TbIr4B4 (P42/n, tetragonal) by r²SCAN -> elastic anisotropy (universal index) 3.3
SrMg<sub>8</sub>Ir<sub>4</sub> (I4/mmm) by r²SCAN -> elastic anisotropy (universal index) 0.56
Ti6FeRh (I4/mmm) by r²SCAN -> elastic anisotropy (universal index) 0.37
Co<sub>2</sub>PdPtSi<sub>2</sub> (P4mm) by r²SCAN -> elastic anisotropy (universal index) 0.33